## Co4GaMn3 (P4/mmm)
r²SCAN results
electronic DOS in a window of about ±0.2 eV centered on the Fermi energy: 0.848 states/eV per atom
DOS spin polarization near E_F: 42.90 %
highest spin moment of any atom: 3.113 Bohr magnetons

## BaCu2P2Zn (P-3m1)
WC results
electronic DOS in a window of about ±0.2 eV centered on the Fermi energy: 0.136 states/eV per atom

## Cd5Cu (P4/mmm)
AM05 results
electronic DOS in a window of about ±0.2 eV centered on the Fermi energy: 0.344 states/eV per atom

## Rh3Ru5 (I-4m2)
BEEF-vdW results
electronic DOS in a window of about ±0.2 eV centered on the Fermi energy: 1.111 states/eV per atom

## Ge9Sn (I-4)
AM05 results
electronic DOS in a window of about ±0.2 eV centered on the Fermi energy: 0.018 states/eV per atom

## Bi2SnZr6 (P-62m)
r²SCAN results
electronic DOS in a window of about ±0.2 eV centered on the Fermi energy: 0.367 states/eV per atom
Hill shear modulus: 44.45 GPa
Hill-averaged Young's modulus: 117.3 GPa
stiffness matrix element C11: 171.8 GPa
stiffness matrix element C12: 94.03 GPa
stiffness matrix element C13: 73.90 GPa

## CrSn3 (I4/mmm)
LDA results
electronic DOS in a window of about ±0.2 eV centered on the Fermi energy: 0.521 states/eV per atom
DOS spin polarization near E_F: 12.60 %
highest spin moment of any atom: 4.291 Bohr magnetons

## Cu3Pt5 (P4/mmm)
r²SCAN+SOC results
electronic DOS in a window of about ±0.2 eV centered on the Fermi energy: 0.980 states/eV per atom

## Fe4CoPd3 (P4/mmm)
HSE06 results
remark: doubtful: it relaxed to a cell whose proportions differ from the given one's by over 8%
electronic DOS in a window of about ±0.2 eV centered on the Fermi energy: 0.291 states/eV per atom
DOS spin polarization near E_F: -32.90 %
highest spin moment of any atom: 3.536 Bohr magnetons

## MgMo3 (Pm-3n)
PBEsol results
electronic DOS in a window of about ±0.2 eV centered on the Fermi energy: 0.812 states/eV per atom
Hill shear modulus: 87.30 GPa
Hill-averaged Young's modulus: 229.1 GPa
stiffness matrix element C11: 377.8 GPa
stiffness matrix element C12: 115.9 GPa
stiffness matrix element C44: 66.20 GPa

## CoFe3IrPd (P3m1)
HISS results
electronic DOS in a window of about ±0.2 eV centered on the Fermi energy: 0.275 states/eV per atom
DOS spin polarization near E_F: -30.56 %
highest spin moment of any atom: 3.478 Bohr magnetons

## FeInMnV (F-43m)
LDA results
electronic DOS in a window of about ±0.2 eV centered on the Fermi energy: 0.748 states/eV per atom
mean carrier speed at the Fermi energy: 1.827 10⁵ m/s
DOS spin polarization near E_F: -72.79 %
highest spin moment of any atom: 0.744 Bohr magnetons

## AuNi2Sn2 (Pmma)
SCAN results
electronic DOS in a window of about ±0.2 eV centered on the Fermi energy: 0.418 states/eV per atom

## ReS6V2 (Cm), -0.75% uniaxial strain along [010]
LDA results
electronic DOS in a window of about ±0.2 eV centered on the Fermi energy: 0.430 states/eV per atom

## HoFe3Au2 (P6/mmm), on the lattice of HoFe3Cu2
r²SCAN results
electronic DOS in a window of about ±0.2 eV centered on the Fermi energy: 1.338 states/eV per atom
DOS spin polarization near E_F: -72.56 %
highest spin moment of any atom: 3.789 Bohr magnetons

## rock-salt HgS (Fm-3m)
LDA+SOC results
electronic DOS in a window of about ±0.2 eV centered on the Fermi energy: 0.476 states/eV per atom
mean carrier speed at the Fermi energy: 5.897 10⁵ m/s

## GeLuRu2Si (I4mm)
r²SCAN results
electronic DOS in a window of about ±0.2 eV centered on the Fermi energy: 0.471 states/eV per atom

## Pd3V2 (I4/mmm), +3% uniaxial strain along [110]
revTPSS results
electronic DOS in a window of about ±0.2 eV centered on the Fermi energy: 1.020 states/eV per atom

## AlMn3Nb2 (P4/mmm), on the lattice of V2Mn3Al
r²SCAN results
electronic DOS in a window of about ±0.2 eV centered on the Fermi energy: 0.752 states/eV per atom
DOS spin polarization near E_F: -12.87 %
highest spin moment of any atom: 2.665 Bohr magnetons

## WNb (Cmme)
r²SCAN results
electronic DOS in a window of about ±0.2 eV centered on the Fermi energy: 0.663 states/eV per atom
mean carrier speed at the Fermi energy: 6.052 10⁵ m/s

## MnPb2Te4 (R-3m)
r²SCAN results
electronic DOS in a window of about ±0.2 eV centered on the Fermi energy: 0.471 states/eV per atom
DOS spin polarization near E_F: 51.64 %
highest spin moment of any atom: 4.050 Bohr magnetons

## InNScY2 (P4/mmm)
revTPSS results
electronic DOS in a window of about ±0.2 eV centered on the Fermi energy: 0.453 states/eV per atom

## CaCu2Sn2 (I4/mmm)
r²SCAN-L results
electronic DOS in a window of about ±0.2 eV centered on the Fermi energy: 0.347 states/eV per atom
energy per atom referenced to the C2/m structure: 39.75 meV atom⁻¹

## C3HfSiTi3 (R3m), +0.5% uniaxial strain along [0001]
LDA results
electronic DOS in a window of about ±0.2 eV centered on the Fermi energy: 0.300 states/eV per atom